DFT results

When Ba2HfPbO6 in I4/m is calculated with DFT (PBEsol), the shear modulus (Hill average) is 46.87 GPa, the Young's modulus (Hill average) is 126.8 GPa, the elastic constant C11 is 236.5 GPa, the elastic constant C12 is 87.79 GPa and the elastic constant C13 is 94.01 GPa. We ran SevenNet-0 (machine-learned potential) on InAlS3 in P63/mmc, No. 194 and found that its shear modulus (Hill average) is 21.89 GPa, its Young's modulus (Hill average) is 59.94 GPa, its elastic constant C11 is 95.69 GPa, its elastic constant C12 is 72.81 GPa, its elastic constant C13 is 54.62 GPa and its elastic constant C33 is 132.9 GPa.